AgF (space group P6$_3$/mmc), neutral F vacancy (VF), supercell of 36 atoms, under fluorine-rich conditions / r2SCAN+D4 / formation enthalpy: 2.84 eV
Ti$_4$VPd$_3$ (space group P4/mmm), neutral Ti vacancy (Vac$_{\mathrm{Ti}}$) (next to 8 Pd and 4 Ti), 32-atom cell, μ$_i$ = μ$_i$(pure element) / GGA-PBEsol / formation enthalpy: 1.86 eV
MnAu9Ag2 (space group P4/mmm), neutral Mn-on-Au antisite (site 3 of 4), 24-atom cell, from the pure elements / PET-OMat-S (machine-learned potential) (remark: not the ground state) / formation enthalpy: 0.02 eV
Sc$_3$In$_2$AlN$_6$ (space group Pm), neutral N vacancy (VN) (site 6 of 6), 48-atom cell, μ$_i$ = μ$_i$(pure element) / vdW-DF3-opt1 (remark: doubtful: it includes the strain energy of another functional's geometry) / formation enthalpy: 2.19 eV
Ga$_4$Al$_4$N$_7$As (space group Cm), neutral O at an interstitial site (O$_{\mathrm{i}}$), 32-atom cell, μ$_i$ = μ$_i$(pure element) / DFT-LDA (remark: doubtful: it includes the strain energy of another functional's geometry) / formation enthalpy: -1.40 eV
CsSrF$_3$ (space group P4/mbm), neutral Cs self-interstitial (Cs$_{\mathrm{i}}$), 30-atom cell, μ$_i$ = μ$_i$(pure element) / r2SCAN+D4 (remark: doubtful: it includes the strain energy of another functional's geometry) / formation enthalpy: 4.23 eV
ZrCuSn (space group P31m), neutral Cu-on-Sn antisite (CuSn) (3-fold site), 27-atom cell, μ$_i$ = μ$_i$(pure element) / MACE-MPA-0 (machine-learned potential) / formation enthalpy: 0.77 eV
TiVAl$_2$ (space group P4/mmm), neutral vanadium vacancy (Vac$_{\mathrm{V}}$), 36-atom cell, μ$_i$ = μ$_i$(pure element) / r2SCAN+D3(BJ) / formation enthalpy: 1.90 eV
Zr$_8$ZnN$_4$ (space group P$\bar{1}$), neutral N vacancy (VN), 26-atom cell, μ$_i$ = μ$_i$(pure element) / PET-OMat-S (machine-learned potential) / formation enthalpy: 3.78 eV
Ti$_3$HfCN$_3$ (space group Amm2), neutral C vacancy (VC), 32-atom cell, μ$_i$ = μ$_i$(pure element) / HSE (remark: doubtful: it includes the strain energy of another functional's geometry) / formation enthalpy: 1.70 eV
PdAu$_4$Ag$_5$ (space group P4/mmm), neutral Ag vacancy (VAg) (site 2 of 3), 40-atom cell, μ$_i$ = μ$_i$(pure element) / r²SCAN / formation enthalpy: 1.13 eV
ordered Ta$_{0.25}$Nb$_{0.75}$P (space group P1), neutral Nb vacancy (VNb) (site 3 of 4), 32-atom cell, μ$_i$ = μ$_i$(pure element) / HSE (remark: doubtful: it includes the strain energy of another functional's geometry) / formation enthalpy: 5.38 eV
Ti$_5$Co$_2$ (space group C2/c), neutral Co self-interstitial (Co$_{\mathrm{i}}$), supercell of 28 atoms, under cobalt-rich conditions / r²SCAN / formation enthalpy: 0.22 eV
Zr$_2$N$_2$Te (space group P$\bar{3}$m1), neutral Te-on-Zr antisite (TeZr), 30-atom cell, μ$_i$ = μ$_i$(pure element) / r²SCAN / formation enthalpy: 6.91 eV
V$_3$Mn (space group Pm$\bar{3}$n), neutral vanadium vacancy (Vac$_{\mathrm{V}}$), supercell of 32 atoms, under vanadium-rich conditions / SevenNet-l3i5 (machine-learned potential) / formation enthalpy: 2.65 eV
KICl$_2$ (space group R$\bar{3}$m), neutral H at an interstitial site (H$_{\mathrm{i}}$), 28-atom cell, μ$_i$ = μ$_i$(pure element) / r²SCAN / formation enthalpy: 0.40 eV
ordered Mg$_{0.5}$Cd$_{0.25}$Zn$_{0.25}$Se (space group P3m1), neutral Cd vacancy (VCd), 32-atom cell, μ$_i$ = μ$_i$(pure element) / MACE-MPA-0 (machine-learned potential) / formation enthalpy: 2.31 eV
Mg$_3$Y$_3$CuZnAl (space group P$\bar{6}$), neutral Y vacancy (VY), 27-atom cell, μ$_i$ = μ$_i$(pure element) / HSE (remark: doubtful: it includes the strain energy of another functional's geometry) / formation enthalpy: 2.73 eV
Y$_3$Pd$_2$ (space group R$\bar{3}$), neutral Pd self-interstitial (Pd$_{\mathrm{i}}$), supercell of 30 atoms, under yttrium-rich conditions / SevenNet-0 (machine-learned potential) / formation enthalpy: 0.78 eV
LaInAl (space group P$\bar{6}$m2), neutral Al-on-La antisite (AlLa), 36-atom cell, μ$_i$ = μ$_i$(pure element) / GGA-PBEsol (remark: doubtful: the cell's symmetry or starting geometry may have kept it from a lower structure) / formation enthalpy: 2.31 eV
Zn$_2$Cr$_3$AlSe$_8$ (space group R$\bar{3}$m), neutral Zn-on-Cr antisite (ZnCr), 28-atom cell, μ$_i$ = μ$_i$(pure element) / r²SCAN / formation enthalpy: 1.70 eV
FeNi$_2$ (space group P$\bar{6}$2m), neutral Fe vacancy (VFe) (site 2 of 2), supercell of 27 atoms, under iron-rich conditions / HSE (remark: doubtful: it includes the strain energy of another functional's geometry) / formation enthalpy: 0.54 eV
Y2CoNiB2N2 (space group P-4m2), neutral Co interstitial, 32-atom cell, from the pure elements / DFT-LDA (remark: doubtful: it includes the strain energy of another functional's geometry) / formation enthalpy: 4.31 eV
ordered Cs$_{0.5}$Rb$_{0.5}$MgSb (space group P4mm), neutral Mg vacancy (VMg), 24-atom cell, μ$_i$ = μ$_i$(pure element) / DFT-LDA (remark: doubtful: it includes the strain energy of another functional's geometry) / formation enthalpy: 2.57 eV
PdTe (space group R$\bar{3}$m), neutral H at an interstitial site (H$_{\mathrm{i}}$), supercell of 28 atoms, under tellurium-rich conditions / rVV10 / formation enthalpy: 1.16 eV
In$_3$GaAl$_3$P$_7$ (space group Imm2), neutral Li at an interstitial site (Li$_{\mathrm{i}}$), 28-atom cell, μ$_i$ = μ$_i$(pure element) / rev-vdW-DF2 (remark: doubtful: it includes the strain energy of another functional's geometry) / formation enthalpy: 0.55 eV
Hg$_2$Zn$_4$STe$_5$ (space group Cm), neutral Zn vacancy (VZn) (site 4 of 4), 36-atom cell, μ$_i$ = μ$_i$(pure element) / r²SCAN / formation enthalpy: 2.77 eV
SrZn2F6 (space group P-31m), neutral F vacancy, 27-atom cell, from the pure elements / DFT-LDA (remark: doubtful: a missing or small moment may come from starting with too little spin, or none) / formation enthalpy: 6.09 eV
FeNi$_9$Zn$_2$ (space group P4/mmm), neutral Fe-on-Zn antisite (FeZn), 48-atom cell, μ$_i$ = μ$_i$(pure element) / BEEF-vdW (remark: doubtful: it includes the strain energy of another functional's geometry) / formation enthalpy: -0.07 eV
YCu6O8 (space group Fm-3m), neutral O vacancy, 60-atom cell, from the pure elements / GGA-PBEsol / formation enthalpy: 2.23 eV
LaIrAl (space group Pnma), neutral Al-on-La antisite (AlLa), 24-atom cell, μ$_i$ = μ$_i$(pure element) / GGA-PBEsol / formation enthalpy: 1.09 eV
Ba$_2$Au$_2$Al$_6$Si$_3$ (space group I4mm), neutral Al vacancy (VAl) (5-fold site), 26-atom cell, μ$_i$ = μ$_i$(pure element) / r²SCAN / formation enthalpy: 0.90 eV